Relaxed structures from a DFT study of these cases, among others:
- the reaction HCl(g) → HCl(surface, split or whole) on initially bare amorphous HfO2, after adsorbing 0.8 HCl per nm²
- the reaction HCl(g) → HCl(surface, split or whole) on initially bare amorphous HfO2, after adsorbing 2.5 HCl per nm²
- the removal of one surface atom as H2O(g) on initially bare amorphous HfO2, after adsorbing 2.5 HCl per nm²
- the reaction HCl(g) → HCl(surface, split or whole) on initially bare amorphous HfO2, after adsorbing 5.0 HCl per nm²
- the removal of one surface atom as HfCl4(g) on initially bare amorphous HfO2, after adsorbing 5.0 HCl per nm²
- the removal of one surface atom as H2O(g) on initially bare amorphous HfO2, after adsorbing 5.0 HCl per nm²
- the reaction HCl(g) → HCl(surface, split or whole) on initially bare amorphous HfO2, after adsorbing 7.5 HCl per nm²
- the removal of one surface atom as HfCl4(g) on initially bare amorphous HfO2, after adsorbing 7.5 HCl per nm²

They can include metastable forms and reference structures, such as a clean host or a free molecule. Learned potentials proposed many of the starting structures, and made any amorphous part.

The surface at one coverage (ClH7Hf28O59), relaxed in r2SCAN+rVV10 with the first 49 atoms held:
95
Lattice="11.0452 0 0 -0.3012 10.8186 0 0 0 31" pbc="T T F"
H 3.936 6.808 2
O 4.147 7.473 2.655
H 0.503 1.544 3.021
H 2.618 3.776 3.005
O 1.034 0.885 3.479
O 1.971 3.436 3.627
H 6.892 8.544 3.691
O 1.544 9.102 3.869
O 9.528 8.735 4.066
Hf 3.057 7.979 4.209
H 4.377 10.627 4.22
O 2.018 6.307 4.3
O 4.565 9.685 4.311
O 6.901 8.257 4.61
Hf -0.088 9.996 4.559
O 10.165 4.413 4.75
Hf 2.333 1.742 4.914
O 4.261 1.958 4.916
Hf 1.026 4.792 4.981
H 6.879 6.044 4.958
O 9.872 0.572 5.287
O 6.962 5.309 5.578
O 7.571 2.533 5.751
Hf 8.725 8.243 5.782
O 1.72 0.124 5.932
Hf 5.617 9.168 6.042
O 1.548 3.061 6.129
Hf 8.717 4.309 6.109
O 3.958 7.954 6.117
Hf 5.618 2.347 6.356
O 9.403 6.454 6.389
O 10.53 9.066 6.431
O 5.564 0.263 6.567
Hf 8.797 1.012 6.78
O 7.66 9.826 6.836
O 0.983 5.385 6.872
O 5.046 4.194 6.951
O 6.887 7.56 6.973
O 9.74 2.813 7.215
Hf 6.206 5.764 7.69
O 1.466 8.172 7.661
Hf 0.733 10.249 7.7
Hf -0.152 6.857 7.828
Hf 0.517 3.438 7.92
O 7.726 4.499 7.956
O 4.279 2.079 8.061
O 6.846 1.814 8.203
Hf 3.387 7.977 8.179
O 5.192 9.052 8.168
O 9.935 0.187 8.292
O 4.168 6.137 8.313
O 0.983 1.49 8.369
Hf 5.139 0.293 8.644
O 10.322 5.053 8.618
O 2.805 10.188 8.552
Hf 7.392 8.721 8.749
Hf 4.01 3.965 8.757
O 9.421 8.086 8.842
O 2.036 4.075 9.142
O 6.773 6.894 9.413
Hf 7.47 3.13 9.622
O 5.773 4.437 9.629
O 6.678 10.447 9.582
O 0.466 9.93 9.723
Hf 10.749 1.048 10.026
O 0.49 6.844 9.954
O -0.059 3.129 10.197
O 3.072 8.123 10.259
O 8.745 1.66 10.403
O 4.454 0.216 10.537
O 3.833 2.839 10.572
Hf 10.404 5.157 10.609
O 8.409 4.718 10.684
Hf 10.276 8.554 10.802
Hf 2.281 10.083 10.766
O 7.93 8.665 10.947
Hf 1.942 3.28 11.015
O 1.556 1.244 11.104
O 3.422 5.254 11.134
O 6.317 2.569 11.216
Hf 7.586 6.537 11.198
Hf 7.669 10.767 11.271
O 9.697 10.45 11.435
Hf 2.104 6.794 11.473
O 9.586 6.785 11.669
Hf 5.072 4.27 11.75
O 0.967 4.946 11.83
O 1.031 8.642 11.818
Hf 4.99 1.252 12.186
O 6.263 5.764 12.342
O 6.642 0.267 12.653
O 3.13 10.64 12.688
O 4.463 2.95 13.1
H 2.711 10.359 13.506
Cl 2.978 7.092 13.673

The surface at one coverage (Cl3H9Hf28O59), relaxed in r2SCAN+rVV10 with the first 49 atoms held:
99
Lattice="11.0452 0 0 -0.3012 10.8186 0 0 0 31" pbc="T T F"
H 3.936 6.808 2
O 4.147 7.473 2.655
H 0.503 1.544 3.021
H 2.618 3.776 3.005
O 1.034 0.885 3.479
O 1.971 3.436 3.627
H 6.892 8.544 3.691
O 1.544 9.102 3.869
O 9.528 8.735 4.066
Hf 3.057 7.979 4.209
H 4.377 10.627 4.22
O 2.018 6.307 4.3
O 4.565 9.685 4.311
O 6.901 8.257 4.61
Hf -0.088 9.996 4.559
O 10.165 4.413 4.75
Hf 2.333 1.742 4.914
O 4.261 1.958 4.916
Hf 1.026 4.792 4.981
H 6.879 6.044 4.958
O 9.872 0.572 5.287
O 6.962 5.309 5.578
O 7.571 2.533 5.751
Hf 8.725 8.243 5.782
O 1.72 0.124 5.932
Hf 5.617 9.168 6.042
O 1.548 3.061 6.129
Hf 8.717 4.309 6.109
O 3.958 7.954 6.117
Hf 5.618 2.347 6.356
O 9.403 6.454 6.389
O 10.53 9.066 6.431
O 5.564 0.263 6.567
Hf 8.797 1.012 6.78
O 7.66 9.826 6.836
O 0.983 5.385 6.872
O 5.046 4.194 6.951
O 6.887 7.56 6.973
O 9.74 2.813 7.215
Hf 6.206 5.764 7.69
O 1.466 8.172 7.661
Hf 0.733 10.249 7.7
Hf -0.152 6.857 7.828
Hf 0.517 3.438 7.92
O 7.726 4.499 7.956
O 4.279 2.079 8.061
O 6.846 1.814 8.203
Hf 3.387 7.977 8.179
O 5.192 9.052 8.168
O 9.956 0.143 8.24
O 0.968 1.468 8.335
O 4.214 6.114 8.338
O 2.774 10.144 8.543
O 10.316 5.038 8.616
Hf 5.237 0.323 8.67
Hf 4.047 3.976 8.844
Hf 7.389 8.731 8.768
O 9.407 8.065 8.856
O 2.101 3.87 9.122
O 6.766 6.871 9.399
Hf 7.444 3.099 9.638
O 6.722 10.434 9.586
O 0.426 9.867 9.719
O 0.475 6.814 9.921
Hf 10.74 1.028 9.964
O 5.757 4.367 9.96
O 8.828 1.736 10.189
O -0.045 3.118 10.207
O 3.049 8.098 10.253
O 4.363 0.172 10.487
Hf 10.355 5.106 10.604
O 8.371 4.682 10.734
Hf 2.239 10.046 10.713
O 3.91 2.857 10.839
O 3.308 5.296 10.804
Hf 10.172 8.579 10.79
O 6.43 1.806 10.922
O 1.555 1.182 11.03
O 7.912 8.637 10.96
Hf 1.876 3.213 11.093
Hf 7.599 6.575 11.171
Hf 7.895 0.256 11.331
O 9.59 10.481 11.318
Hf 1.972 6.799 11.383
O 9.593 6.77 11.651
O 0.932 4.956 11.802
Hf 4.83 4.708 11.92
O 1.004 8.575 11.851
Hf 4.76 1.37 12.039
O 6.188 6.026 12.352
O 5.914 10.705 12.604
O 3.074 10.629 12.656
H 5.579 9.856 12.906
O 5.597 3.119 13.044
H 6.56 3.009 13.188
Cl 8.518 1.765 13.275
H 2.464 10.685 13.398
Cl 2.774 2.901 13.461
Cl 3.383 6.46 13.471

The surface at one coverage (Cl6H12Hf28O59), relaxed in r2SCAN+rVV10 with the first 49 atoms held:
105
Lattice="11.0452 0 0 -0.3012 10.8186 0 0 0 31" pbc="T T F"
H 3.936 6.808 2
O 4.147 7.473 2.655
H 0.503 1.544 3.021
H 2.618 3.776 3.005
O 1.034 0.885 3.479
O 1.971 3.436 3.627
H 6.892 8.544 3.691
O 1.544 9.102 3.869
O 9.528 8.735 4.066
Hf 3.057 7.979 4.209
H 4.377 10.627 4.22
O 2.018 6.307 4.3
O 4.565 9.685 4.311
O 6.901 8.257 4.61
Hf -0.088 9.996 4.559
O 10.165 4.413 4.75
Hf 2.333 1.742 4.914
O 4.261 1.958 4.916
Hf 1.026 4.792 4.981
H 6.879 6.044 4.958
O 9.872 0.572 5.287
O 6.962 5.309 5.578
O 7.571 2.533 5.751
Hf 8.725 8.243 5.782
O 1.72 0.124 5.932
Hf 5.617 9.168 6.042
O 1.548 3.061 6.129
Hf 8.717 4.309 6.109
O 3.958 7.954 6.117
Hf 5.618 2.347 6.356
O 9.403 6.454 6.389
O 10.53 9.066 6.431
O 5.564 0.263 6.567
Hf 8.797 1.012 6.78
O 7.66 9.826 6.836
O 0.983 5.385 6.872
O 5.046 4.194 6.951
O 6.887 7.56 6.973
O 9.74 2.813 7.215
Hf 6.206 5.764 7.69
O 1.466 8.172 7.661
Hf 0.733 10.249 7.7
Hf -0.152 6.857 7.828
Hf 0.517 3.438 7.92
O 7.726 4.499 7.956
O 4.279 2.079 8.061
O 6.846 1.814 8.203
Hf 3.387 7.977 8.179
O 5.192 9.052 8.168
O 10.001 0.172 8.233
O 1.006 1.502 8.37
O 4.171 6.162 8.362
Hf 5.273 0.35 8.644
O 2.768 10.179 8.56
O 10.323 5.056 8.657
Hf 4.046 3.946 8.829
O 9.391 8.097 8.754
Hf 7.343 8.723 8.771
O 2.047 4.05 9.193
O 6.821 6.851 9.442
Hf 7.428 3.212 9.619
O 5.793 4.391 9.574
O 6.705 10.482 9.571
O 0.436 9.845 9.725
Hf 10.744 1.054 9.984
O 0.407 6.896 9.999
O 8.828 1.752 10.197
O -0.033 3.128 10.288
O 2.968 8.119 10.284
O 4.4 0.215 10.489
Hf 10.259 5.127 10.639
Hf 2.271 10.168 10.612
O 3.859 2.803 10.681
Hf 10.008 8.571 10.678
O 8.294 4.736 10.777
O 7.925 8.713 10.839
H 4.74 7.665 10.923
O 1.604 1.165 11.06
O 6.481 1.994 11.05
Hf 1.93 3.27 11.122
O 3.339 5.31 11.112
Hf 7.914 0.274 11.309
O 9.606 10.493 11.303
Hf 7.353 6.634 11.363
Hf 1.944 6.745 11.401
H 4.197 5.231 11.574
O 9.417 6.816 11.608
O 5.427 7.773 11.602
O 0.885 5.012 11.84
Hf 4.814 1.548 11.956
O 0.848 8.618 11.971
O 5.894 10.633 12.442
O 3.273 10.31 12.666
Cl 6.037 5.04 12.783
H 0.787 8.806 12.914
Hf 5.088 9.059 13.186
Cl 2.888 2.718 13.441
Cl 8.626 1.417 13.455
H 2.714 10.379 13.452
Cl 3.012 7.29 13.608
Cl 7.284 8.003 13.756
H 6.729 1.839 13.897
O 5.752 2.053 13.894
H 5.672 2.977 14.172
Cl 4.718 9.607 15.458

The surface at one coverage (Cl9H15Hf28O59), relaxed in r2SCAN+rVV10 with the first 49 atoms held:
111
Lattice="11.0452 0 0 -0.3012 10.8186 0 0 0 31" pbc="T T F"
H 3.936 6.808 2
O 4.147 7.473 2.655
H 0.503 1.544 3.021
H 2.618 3.776 3.005
O 1.034 0.885 3.479
O 1.971 3.436 3.627
H 6.892 8.544 3.691
O 1.544 9.102 3.869
O 9.528 8.735 4.066
Hf 3.057 7.979 4.209
H 4.377 10.627 4.22
O 2.018 6.307 4.3
O 4.565 9.685 4.311
O 6.901 8.257 4.61
Hf -0.088 9.996 4.559
O 10.165 4.413 4.75
Hf 2.333 1.742 4.914
O 4.261 1.958 4.916
Hf 1.026 4.792 4.981
H 6.879 6.044 4.958
O 9.872 0.572 5.287
O 6.962 5.309 5.578
O 7.571 2.533 5.751
Hf 8.725 8.243 5.782
O 1.72 0.124 5.932
Hf 5.617 9.168 6.042
O 1.548 3.061 6.129
Hf 8.717 4.309 6.109
O 3.958 7.954 6.117
Hf 5.618 2.347 6.356
O 9.403 6.454 6.389
O 10.53 9.066 6.431
O 5.564 0.263 6.567
Hf 8.797 1.012 6.78
O 7.66 9.826 6.836
O 0.983 5.385 6.872
O 5.046 4.194 6.951
O 6.887 7.56 6.973
O 9.74 2.813 7.215
Hf 6.206 5.764 7.69
O 1.466 8.172 7.661
Hf 0.733 10.249 7.7
Hf -0.152 6.857 7.828
Hf 0.517 3.438 7.92
O 7.726 4.499 7.956
O 4.279 2.079 8.061
O 6.846 1.814 8.203
Hf 3.387 7.977 8.179
O 5.192 9.052 8.168
O 9.972 0.166 8.249
O 0.992 1.479 8.341
O 4.183 6.164 8.33
O 2.791 10.216 8.543
Hf 5.23 0.339 8.653
O 10.333 5.06 8.681
Hf 4.055 3.961 8.821
O 9.395 8.106 8.764
Hf 7.348 8.734 8.768
O 2.072 4.022 9.144
O 6.811 6.871 9.444
Hf 7.421 3.203 9.592
O 5.801 4.406 9.589
O 6.701 10.48 9.592
O 0.441 9.856 9.731
Hf 10.748 1.058 9.972
O 0.432 6.889 9.996
O 8.839 1.792 10.244
O -0.007 3.12 10.212
O 2.887 8.169 10.221
O 4.4 0.241 10.533
Hf 2.285 10.177 10.612
O 3.888 2.816 10.69
O 8.256 4.775 10.717
Hf 10.283 5.07 10.701
Hf 10.043 8.577 10.677
O 3.382 5.36 10.949
O 7.94 8.668 10.87
O 1.588 1.195 11.016
O 6.503 2.03 11.096
Hf 1.957 3.253 11.069
Hf 7.909 0.291 11.305
H 4.282 5.318 11.302
Hf 7.475 6.596 11.303
Hf 1.974 6.769 11.348
O 9.594 10.494 11.303
O 9.477 6.804 11.581
O 0.992 5.011 11.774
Cl 5.236 7.898 11.921
Hf 4.827 1.575 12.011
O 0.855 8.547 12.001
O 5.941 10.755 12.464
O 9.823 4.089 12.743
Cl 6.017 4.976 12.822
H 9.283 3.283 12.912
H 0.869 8.884 12.905
Cl 2.943 10.449 13.1
H 10.58 4.039 13.338
H 5.822 10.227 13.261
Cl 2.837 2.95 13.431
Cl 8.652 1.397 13.557
Cl 2.822 6.766 13.845
O 5.649 2.053 13.969
Cl 7.737 7.417 13.989
H 6.601 1.841 14.081
Hf 5.332 7.03 14.251
H 5.21 2.226 14.856
Cl 5.132 9.083 15.352
H 3.528 2.257 16.053
Cl 5.249 5.627 16.143
O 4.452 2.469 16.226
H 4.472 3.43 16.346

The surface at one coverage (Cl9H15Hf28O59), relaxed in r2SCAN+rVV10 with the first 49 atoms held:
111
Lattice="11.0452 0 0 -0.3012 10.8186 0 0 0 31" pbc="T T F"
H 3.936 6.808 2
O 4.147 7.473 2.655
H 0.503 1.544 3.021
H 2.618 3.776 3.005
O 1.034 0.885 3.479
O 1.971 3.436 3.627
H 6.892 8.544 3.691
O 1.544 9.102 3.869
O 9.528 8.735 4.066
Hf 3.057 7.979 4.209
H 4.377 10.627 4.22
O 2.018 6.307 4.3
O 4.565 9.685 4.311
O 6.901 8.257 4.61
Hf -0.088 9.996 4.559
O 10.165 4.413 4.75
Hf 2.333 1.742 4.914
O 4.261 1.958 4.916
Hf 1.026 4.792 4.981
H 6.879 6.044 4.958
O 9.872 0.572 5.287
O 6.962 5.309 5.578
O 7.571 2.533 5.751
Hf 8.725 8.243 5.782
O 1.72 0.124 5.932
Hf 5.617 9.168 6.042
O 1.548 3.061 6.129
Hf 8.717 4.309 6.109
O 3.958 7.954 6.117
Hf 5.618 2.347 6.356
O 9.403 6.454 6.389
O 10.53 9.066 6.431
O 5.564 0.263 6.567
Hf 8.797 1.012 6.78
O 7.66 9.826 6.836
O 0.983 5.385 6.872
O 5.046 4.194 6.951
O 6.887 7.56 6.973
O 9.74 2.813 7.215
Hf 6.206 5.764 7.69
O 1.466 8.172 7.661
Hf 0.733 10.249 7.7
Hf -0.152 6.857 7.828
Hf 0.517 3.438 7.92
O 7.726 4.499 7.956
O 4.279 2.079 8.061
O 6.846 1.814 8.203
Hf 3.387 7.977 8.179
O 5.192 9.052 8.168
O 10.028 0.18 8.189
O 4.166 6.154 8.342
O 1.051 1.517 8.44
O 2.789 10.164 8.548
Hf 5.267 0.35 8.646
O 10.312 5.06 8.632
Hf 4.029 3.948 8.818
O 9.391 8.114 8.763
Hf 7.345 8.715 8.76
O 2.035 4.109 9.169
O 6.773 6.847 9.441
Hf 7.372 3.189 9.639
O 5.755 4.387 9.607
O 6.722 10.475 9.567
O 0.461 9.893 9.743
Hf 10.671 1.086 9.933
O 0.376 6.916 10.007
O 8.789 1.764 10.162
O -0.035 3.161 10.267
O 2.936 8.107 10.283
O 4.434 0.147 10.483
Hf 10.249 5.143 10.61
Hf 2.331 10.031 10.631
O 3.773 2.727 10.664
O 8.282 4.729 10.745
Hf 10.014 8.581 10.713
O 7.891 8.668 10.817
O 6.428 1.925 11.041
Hf 1.915 3.401 11.123
O 3.303 5.268 11.099
O 9.565 10.52 11.197
Hf 7.879 0.246 11.305
O 1.397 1.202 11.269
Hf 7.391 6.611 11.307
Hf 1.944 6.773 11.477
H 4.149 5.189 11.574
O 9.397 6.797 11.6
O 0.852 5.058 11.837
Hf 4.712 1.48 11.988
O 0.842 8.637 11.964
O 5.751 7.884 12.11
H 1.166 0.989 12.202
H 5.766 8.872 12.188
O 5.919 10.599 12.532
O 3.051 10.666 12.564
H 5.064 7.548 12.714
Cl 6.113 5.158 12.876
H 0.75 8.97 12.878
Cl 8.797 1.743 13.245
Cl 2.818 2.91 13.415
H 2.523 10.674 13.375
H 6.12 10.468 13.476
Cl 2.947 7.199 13.613
Cl 8.553 9.118 13.633
O 5.619 2.138 13.895
H 5.857 3.075 13.982
Cl 0.664 0.028 14.167
H 6.22 1.614 14.479
Hf 9.456 0.146 15.276
Cl 7.032 0.185 15.715
Cl 9.957 2.137 16.386
Cl 9.688 9.452 16.945

The surface at one coverage (Cl12H18Hf28O59), relaxed in r2SCAN+rVV10 with the first 49 atoms held:
117
Lattice="11.0452 0 0 -0.3012 10.8186 0 0 0 31" pbc="T T F"
H 3.936 6.808 2
O 4.147 7.473 2.655
H 0.503 1.544 3.021
H 2.618 3.776 3.005
O 1.034 0.885 3.479
O 1.971 3.436 3.627
H 6.892 8.544 3.691
O 1.544 9.102 3.869
O 9.528 8.735 4.066
Hf 3.057 7.979 4.209
H 4.377 10.627 4.22
O 2.018 6.307 4.3
O 4.565 9.685 4.311
O 6.901 8.257 4.61
Hf -0.088 9.996 4.559
O 10.165 4.413 4.75
Hf 2.333 1.742 4.914
O 4.261 1.958 4.916
Hf 1.026 4.792 4.981
H 6.879 6.044 4.958
O 9.872 0.572 5.287
O 6.962 5.309 5.578
O 7.571 2.533 5.751
Hf 8.725 8.243 5.782
O 1.72 0.124 5.932
Hf 5.617 9.168 6.042
O 1.548 3.061 6.129
Hf 8.717 4.309 6.109
O 3.958 7.954 6.117
Hf 5.618 2.347 6.356
O 9.403 6.454 6.389
O 10.53 9.066 6.431
O 5.564 0.263 6.567
Hf 8.797 1.012 6.78
O 7.66 9.826 6.836
O 0.983 5.385 6.872
O 5.046 4.194 6.951
O 6.887 7.56 6.973
O 9.74 2.813 7.215
Hf 6.206 5.764 7.69
O 1.466 8.172 7.661
Hf 0.733 10.249 7.7
Hf -0.152 6.857 7.828
Hf 0.517 3.438 7.92
O 7.726 4.499 7.956
O 4.279 2.079 8.061
O 6.846 1.814 8.203
Hf 3.387 7.977 8.179
O 5.192 9.052 8.168
O 9.983 0.165 8.245
O 1.003 1.48 8.307
O 4.2 6.139 8.369
O 2.789 10.178 8.562
Hf 5.138 0.303 8.665
O 10.347 5.081 8.675
O 9.427 8.059 8.776
Hf 7.371 8.808 8.787
Hf 4.074 3.964 8.915
O 2.108 3.985 9.152
O 6.756 6.965 9.457
Hf 7.495 3.026 9.573
O 6.562 10.508 9.596
O 5.932 4.508 9.734
O 0.4 9.869 9.73
Hf 10.802 1.084 9.936
O -0.029 3.129 10.135
O 8.861 1.642 10.216
O 0.345 6.919 10.155
O 2.89 8.096 10.222
O 4.35 0.271 10.571
O 3.9 2.833 10.7
Hf 10.324 5.09 10.654
Hf 10.111 8.592 10.719
O 8.212 9.201 10.669
Hf 2.292 10.125 10.673
O 8.401 4.429 10.766
O 1.65 1.163 10.924
O 6.517 1.978 11.05
O 3.43 5.357 11.025
Hf 6.987 5.824 11.05
Hf 1.934 3.202 11.144
Hf 7.875 0.233 11.343
O 9.034 6.752 11.314
Hf 2.026 6.762 11.525
O 9.866 10.666 11.609
O 0.983 4.972 11.689
H 4.129 5.129 11.668
O 1.001 8.719 11.932
Hf 4.851 1.602 12.053
H 9.036 6.906 12.287
O 5.848 10.703 12.424
H 10.426 0.144 12.494
H 4.561 7.642 12.623
Cl 6.479 7.672 12.575
O 0.309 2.474 12.76
Cl 5.838 4.539 12.815
O 3.601 7.513 12.838
H 0.886 8.918 12.872
H 10.756 3.129 13.177
Cl 2.908 10.593 13.172
H 5.81 10.226 13.266
H 0.792 2.074 13.497
Cl 3.063 3.032 13.453
Cl 9.505 4.88 13.538
Cl 8.555 1.169 13.63
Cl 9.622 8.427 13.609
H 3.496 7.64 13.79
O 5.676 1.795 14.126
Cl 1.365 6.565 14.114
H 6.651 1.605 14.158
H 5.52 2.605 14.626
Hf 10.151 6.568 15.402
Cl 5.428 9.259 15.449
H 6.417 8.423 15.567
Cl 7.869 6.656 16.026
Cl 10.863 4.763 16.688
Cl -0.066 8.284 16.747

The surface at one coverage (Cl12H18Hf28O59), relaxed in r2SCAN+rVV10 with the first 49 atoms held:
117
Lattice="11.0452 0 0 -0.3012 10.8186 0 0 0 31" pbc="T T F"
H 3.936 6.808 2
O 4.147 7.473 2.655
H 0.503 1.544 3.021
H 2.618 3.776 3.005
O 1.034 0.885 3.479
O 1.971 3.436 3.627
H 6.892 8.544 3.691
O 1.544 9.102 3.869
O 9.528 8.735 4.066
Hf 3.057 7.979 4.209
H 4.377 10.627 4.22
O 2.018 6.307 4.3
O 4.565 9.685 4.311
O 6.901 8.257 4.61
Hf -0.088 9.996 4.559
O 10.165 4.413 4.75
Hf 2.333 1.742 4.914
O 4.261 1.958 4.916
Hf 1.026 4.792 4.981
H 6.879 6.044 4.958
O 9.872 0.572 5.287
O 6.962 5.309 5.578
O 7.571 2.533 5.751
Hf 8.725 8.243 5.782
O 1.72 0.124 5.932
Hf 5.617 9.168 6.042
O 1.548 3.061 6.129
Hf 8.717 4.309 6.109
O 3.958 7.954 6.117
Hf 5.618 2.347 6.356
O 9.403 6.454 6.389
O 10.53 9.066 6.431
O 5.564 0.263 6.567
Hf 8.797 1.012 6.78
O 7.66 9.826 6.836
O 0.983 5.385 6.872
O 5.046 4.194 6.951
O 6.887 7.56 6.973
O 9.74 2.813 7.215
Hf 6.206 5.764 7.69
O 1.466 8.172 7.661
Hf 0.733 10.249 7.7
Hf -0.152 6.857 7.828
Hf 0.517 3.438 7.92
O 7.726 4.499 7.956
O 4.279 2.079 8.061
O 6.846 1.814 8.203
Hf 3.387 7.977 8.179
O 5.192 9.052 8.168
O 9.921 0.16 8.248
O 0.955 1.475 8.347
O 4.173 6.142 8.372
O 2.782 10.166 8.579
Hf 5.19 0.299 8.656
O 10.351 5.077 8.733
Hf 4.022 3.966 8.762
O 9.411 8.085 8.797
Hf 7.398 8.736 8.754
O 2.055 3.989 9.189
O 6.809 6.888 9.413
O 5.81 4.297 9.518
Hf 7.482 3.232 9.556
O 6.664 10.466 9.569
O 0.396 9.84 9.691
Hf 10.639 1.026 9.965
O 0.417 6.963 9.963
O -0.084 3.087 10.235
O 8.706 1.687 10.312
H 1.338 7.1 10.254
O 3.02 8.094 10.268
O 4.403 0.173 10.58
O 3.808 3.134 10.729
Hf 2.195 10.107 10.729
O 8.264 4.798 10.76
Hf 10.327 5.127 10.757
Hf 10.14 8.586 10.813
H 3.567 7.562 10.877
O 7.942 8.675 10.872
O 1.505 1.084 11.029
Hf 1.847 3.062 11.13
H 4.565 2.902 11.294
Hf 7.432 6.633 11.288
O 9.586 10.498 11.348
H 4.741 10.645 11.283
Hf 7.863 0.025 11.368
O 9.507 6.802 11.616
O 1.133 4.953 11.679
Cl 6.473 2.278 11.839
Cl 5.114 6.138 11.907
O 0.85 8.875 12.003
O 5.808 9.969 12.158
H 1.334 5.431 12.523
O 9.87 4.034 12.747
O 2.854 10.101 12.707
H 9.023 3.596 12.897
H 3.477 10.716 13.131
Cl 2.196 2.868 13.539
H 10.476 3.76 13.453
O 7.727 10.765 13.488
Cl 7.342 7.483 13.81
Hf 1.561 8.956 13.881
H 8.78 0.239 14.032
Hf 6.038 9.669 14.019
H 1.831 0.892 14.205
Cl 1.326 6.526 14.159
Cl 10.134 9.08 14.509
Cl 4.054 8.223 14.613
O 1.633 0.061 14.685
Cl 5.075 0.743 14.799
Cl 10 1.659 15.21
O 6.886 9.725 16.097
Hf 0.356 0.008 16.334
H 7.781 9.565 16.47
Cl 1.485 8.832 16.646
H 6.483 10.389 16.671
Cl 1.493 1.467 17.72
Cl 9.394 9.984 17.805

The surface at one coverage (Cl18H24Hf28O59), relaxed in r2SCAN+rVV10 with the first 49 atoms held:
129
Lattice="11.0452 0 0 -0.3012 10.8186 0 0 0 31" pbc="T T F"
H 3.936 6.808 2
O 4.147 7.473 2.655
H 0.503 1.544 3.021
H 2.618 3.776 3.005
O 1.034 0.885 3.479
O 1.971 3.436 3.627
H 6.892 8.544 3.691
O 1.544 9.102 3.869
O 9.528 8.735 4.066
Hf 3.057 7.979 4.209
H 4.377 10.627 4.22
O 2.018 6.307 4.3
O 4.565 9.685 4.311
O 6.901 8.257 4.61
Hf -0.088 9.996 4.559
O 10.165 4.413 4.75
Hf 2.333 1.742 4.914
O 4.261 1.958 4.916
Hf 1.026 4.792 4.981
H 6.879 6.044 4.958
O 9.872 0.572 5.287
O 6.962 5.309 5.578
O 7.571 2.533 5.751
Hf 8.725 8.243 5.782
O 1.72 0.124 5.932
Hf 5.617 9.168 6.042
O 1.548 3.061 6.129
Hf 8.717 4.309 6.109
O 3.958 7.954 6.117
Hf 5.618 2.347 6.356
O 9.403 6.454 6.389
O 10.53 9.066 6.431
O 5.564 0.263 6.567
Hf 8.797 1.012 6.78
O 7.66 9.826 6.836
O 0.983 5.385 6.872
O 5.046 4.194 6.951
O 6.887 7.56 6.973
O 9.74 2.813 7.215
Hf 6.206 5.764 7.69
O 1.466 8.172 7.661
Hf 0.733 10.249 7.7
Hf -0.152 6.857 7.828
Hf 0.517 3.438 7.92
O 7.726 4.499 7.956
O 4.279 2.079 8.061
O 6.846 1.814 8.203
Hf 3.387 7.977 8.179
O 5.192 9.052 8.168
O 9.926 0.16 8.248
O 0.966 1.46 8.341
O 4.163 6.143 8.375
O 2.808 10.162 8.62
Hf 5.186 0.306 8.65
O 10.371 5.075 8.719
Hf 4.01 3.977 8.762
O 9.381 8.088 8.788
Hf 7.354 8.722 8.776
O 2.055 3.987 9.185
O 6.799 6.868 9.41
O 5.804 4.342 9.545
Hf 7.472 3.238 9.553
O 0.406 9.841 9.689
O 6.594 10.448 9.669
O 0.406 6.965 9.941
Hf 10.66 1.04 9.958
O -0.058 3.088 10.191
H 1.32 7.123 10.242
O 8.701 1.675 10.304
O 2.994 8.111 10.256
O 4.317 0.339 10.569
O 8.327 4.811 10.607
Hf 2.182 10.112 10.742
O 3.797 3.261 10.756
Hf 10.361 5.084 10.757
Hf 10.1 8.569 10.756
H 3.528 7.619 10.908
O 7.92 8.667 10.887
O 1.501 1.08 11.046
Hf 1.85 3.071 11.196
H 4.768 0.764 11.312
Hf 7.505 6.573 11.289
O 9.593 10.486 11.313
Hf 7.928 0.052 11.384
H 4.546 3.135 11.36
O 9.528 6.791 11.617
O 1.208 5.032 11.684
Cl 6.38 2.274 11.754
O 0.804 8.91 11.916
Cl 5.236 7.06 12.146
H 1.321 5.255 12.622
H 5.887 9.123 12.571
H 1.071 8.436 12.726
O 3.117 9.971 12.683
O 6.097 10.067 12.724
H 4.062 10.111 12.867
Cl 9.898 3.7 12.96
O 7.485 5.434 13.12
H 8.219 4.776 13.243
O 8.282 0.69 13.41
Cl 2.377 2.878 13.501
H 8.783 1.496 13.61
H 2.624 10.036 13.551
H 6.763 5.228 13.749
Cl 8.312 8.561 14.092
Cl 2.014 7.052 14.205
Cl 5.024 1.06 14.719
Hf 6.805 10.456 14.738
Cl 5.299 4.467 14.996
Cl 4.956 8.681 15.184
Cl 1.621 10.311 15.201
H 8.569 6.917 15.521
Cl 7.779 1.911 15.982
Cl 8.51 5.862 16.291
Hf 2.348 8.275 16.316
Hf 5.424 2.755 16.658
Cl 7.471 9.74 17.039
Cl 3.178 2.644 17.2
Cl 3.451 6.31 17.272
Cl 0.292 7.835 17.264
H 6.81 6.515 17.401
H 6.4 8.056 17.483
H 5.211 6.885 17.606
O 6.179 7.148 17.835
H 6.39 0.391 17.866
O 5.592 0.955 17.878
H 4.82 0.346 17.982
Cl 3.268 9.565 18.162
Cl 6.355 4.039 18.382
